Computed values

Sr3NiP2 (space group Pnma) | r²SCAN+rVV10 | V/N 24.8 Å3/atom